Compound, Space group, Theory, Mean Mo–neighbor distance (10 nearest neighbors) [Å], Mean W–neighbor distance (10 nearest neighbors) [Å]
Ba2MoW5Se6, Pm, r2SCAN, 2.712, 2.709